Simulation summary

With vdW-DF, we obtain for the (010) surface of TiMoCu2 [Pmn21] (9.6 Å film) a vacuum work function of 3.79 eV.
Calculations on a (110) slab of indium monoantimonide (thickness ≈ 9 Å, N substituted for the outermost Sb) with LDA yield a vacuum work function of 4.47 eV.
With PBE, we obtain for the (010) orthorhombic TaNb2CN2 surface [#44] (film thickness 6.6 Å) a vacuum work function of 3.16 eV.
With r2SCAN, we obtain for the (010) orthorhombic AgInSn surface [#38] (film thickness 8.7 Å) a vacuum work function of 4.20 eV.